cubic ScCu2Zn (space group Fm-3m, #225) | r2SCAN meta-GGA (remark: metallic, and in good metals electrons carry most of the heat) | Pugh's ductility index (B/G) 3.34 | longitudinal elastic wave velocity (vl) 4.79 km s⁻¹ | transverse sound velocity 2.22 km s⁻¹ | mean sound speed 2.50 km s⁻¹ | Debye temperature θD 305 K | κL,min 0.87 W m-1 K-1
orthorhombic YPd5Al7 (space group Imm2, #44) | r2SCAN meta-GGA | Y 4d orbital occupancy per atom 2.1 | barycentre of the filled part of the Y 4d band referenced to the Fermi energy -2.44 eV | Pd 4d orbital occupancy per atom 9.3 | barycentre of the filled part of the Pd 4d band referenced to the Fermi energy -3.86 eV | Al 3p orbital occupancy per atom 2.2 | barycentre of the filled part of the Al 3p band referenced to the Fermi energy -3.62 eV
V2CoPd (space group P4/mmm) | r2SCAN meta-GGA | average Bader volume per V atom 10.4 Å³ | average Bader volume per Co atom 13.8 Å³ | average Bader volume per Pd atom 17.1 Å³
SrLa2TeO7 (space group P21/c) | HSE06 hybrid DFT | theoretical lowest direct bandgap 4.91 eV | theoretical fundamental gap including spin–orbit effects 4.81 eV | theoretical min. direct gap (incl. SOC) 4.90 eV